Task: estimate the MACE-MPA-0 (machine-learned potential) result for La3Ga4 (space group Immm) (remark: without LO-TO splitting).
Answer: highest-frequency Γ mode without LO–TO splitting 191 cm^-1

In the lab, AlP (zincblende, F-43m) shows a band gap of 2.4 eV (indirect).
Task: estimate the GW (G0W0 from PBEsol) result for wurtzite aluminum phosphide (space group P6_3mc).
Answer: theoretical electronic band gap 2.71 eV

Task: estimate the vdW-DF2 result for Sc2FeRu3C2P2 (space group Cm) (+0.8% biaxial strain in the (100) plane).
Answer: theoretical electronic band gap 0.00 eV

Task: estimate the SevenNet-l3i5 (machine-learned potential) result for HfZr2Pt2NiAl3 (space group Ima2).
Answer: bulk elastic modulus 145 GPa

Task: estimate the BEEF-vdW result for W3VSe3Te5 (space group P3m1).
Answer: DOS near E_F (about ±0.4 eV) 0.163 states/eV per atom, spin polarisation of the electronic states near the Fermi level -24.18 % and maximum atom-resolved spin moment 0.904 μ_B

Q: What does LAK give for HfFe4Co (space group F-43m) (remark: doubtful: it includes the strain energy of another functional's geometry)?
A: The ΔE_f is 0.03 eV atom⁻¹.

Task: estimate the GGA-PBEsol result for FeCo3Ni3 (space group R3m).
Answer: theoretical electronic band gap 0.00 eV

Task: estimate the GGA-PBEsol result for stannite Cu2HgSnS4 (under uniaxial strain of -1.5% in the [100] direction).
Answer: V/N 20.9 A^3/atom

Task: estimate the HSE12s result for Lu4Sc2RhO12 (space group P1).
Answer: theoretical electronic band gap 1.27 eV

Task: estimate the r²SCAN result for Rh3Tl4 (space group R-3m).
Answer: DOS near E_F (about ±0.2 eV) 0.670 states/eV per atom

Task: estimate the AM05 result for Pt3CuAl4 (space group Pmmm).
Answer: V/N 13.9 A^3/atom

Q: What does GGA-PBEsol give for CsLuCdSe3 (space group Cmcm) (using the CsLuCdTe3 cell parameters)?
A: The conduction-band effective mass is 0.21 m_e.